First-principles data

a-InGaZnO₄ at a low density of 5.53 g/cm³, O atom (of a hydroxyl; neighbours Zn at 1.99 Å (which has 4 O), Zn at 2.05 Å (4 O), In at 2.50 Å (4 O); H at 0.974 Å; 0.97 Å from the defect) at interstitial H (charge -1; as a hydroxyl; nearest metals Zn at 2.5 Å, Zn at 2.5 Å, In at 2.6 Å, Ga at 2.7 Å and Ga at 2.9 Å); DFT-r2SCAN (remark: such values missed their lab check; a learned potential made the glass; metals trap two of the electrons, and in HSE06 such forms are almost never as stable as charge +1); nuclear quadrupole coupling constant C_Q of ¹⁷O -5.29 MHz; EFG tensor asymmetry 0.34